DFT results

Crystal  Space group  Method  Result
MgCdZn2S4  I-42m  r2SCAN  √⟨u²⟩ per Cartesian component for Mg at 0 K 0.058 Å; √⟨u²⟩ per Cartesian component for Cd at 0 K 0.045 Å; √⟨u²⟩ per Cartesian component for Zn at 0 K 0.048 Å; √⟨u²⟩ per Cartesian component for S at 0 K 0.051 Å
CuFe5O8  F-43m  r²SCAN+U  √⟨u²⟩ per Cartesian component for Cu at 0 K 0.046 Å; √⟨u²⟩ per Cartesian component for Fe at 0 K 0.040 Å; √⟨u²⟩ per Cartesian component for O at 0 K 0.053 Å
monoclinic FrK4F5  C2/m  r2SCAN  √⟨u²⟩ per Cartesian component for Fr at 0 K 0.041 Å; √⟨u²⟩ per Cartesian component for K at 0 K 0.062 Å; √⟨u²⟩ per Cartesian component for F at 0 K 0.076 Å
cubic Mg6CrS8  Fm-3m  r2SCAN  √⟨u²⟩ per Cartesian component for Mg at 0 K 0.061 Å; √⟨u²⟩ per Cartesian component for Cr at 0 K 0.059 Å; √⟨u²⟩ per Cartesian component for S at 0 K 0.052 Å
cubic Ni2Zn3Ge  Fd-3m  r2SCAN  √⟨u²⟩ per Cartesian component for Ni at 0 K 0.042 Å; √⟨u²⟩ per Cartesian component for Zn at 0 K 0.049 Å; √⟨u²⟩ per Cartesian component for Ge at 0 K 0.040 Å
monoclinic PdSiS3  C2/m  r²SCAN+rVV10  √⟨u²⟩ per Cartesian component for Pd at 0 K 0.039 Å; √⟨u²⟩ per Cartesian component for Si at 0 K 0.050 Å; √⟨u²⟩ per Cartesian component for S at 0 K 0.052 Å
FeCo3Ga2  P4/mmm  r2SCAN  √⟨u²⟩ per Cartesian component for Fe at 0 K 0.038 Å; √⟨u²⟩ per Cartesian component for Co at 0 K 0.039 Å; √⟨u²⟩ per Cartesian component for Ga at 0 K 0.038 Å
rhombohedral Ti2(PO4)3  R-3c  r2SCAN  √⟨u²⟩ per Cartesian component for Ti at 0 K 0.042 Å; √⟨u²⟩ per Cartesian component for P at 0 K 0.041 Å; √⟨u²⟩ per Cartesian component for O at 0 K 0.064 Å
half-Heusler ThNiSn  -  r2SCAN  √⟨u²⟩ per Cartesian component for Th at 0 K 0.029 Å; √⟨u²⟩ per Cartesian component for Ni at 0 K 0.048 Å; √⟨u²⟩ per Cartesian component for Sn at 0 K 0.035 Å
LiHoO2  P21/c  r2SCAN  √⟨u²⟩ per Cartesian component for Li at 0 K 0.089 Å; √⟨u²⟩ per Cartesian component for Ho at 0 K 0.030 Å; √⟨u²⟩ per Cartesian component for O at 0 K 0.056 Å
tetragonal Ge3O4  P4_2/mbc  r2SCAN  √⟨u²⟩ per Cartesian component for Ge at 0 K 0.039 Å; √⟨u²⟩ per Cartesian component for O at 0 K 0.055 Å
Ni2PdO4  Cmmm  r²SCAN+U  √⟨u²⟩ per Cartesian component for Ni at 0 K 0.039 Å; √⟨u²⟩ per Cartesian component for Pd at 0 K 0.028 Å; √⟨u²⟩ per Cartesian component for O at 0 K 0.052 Å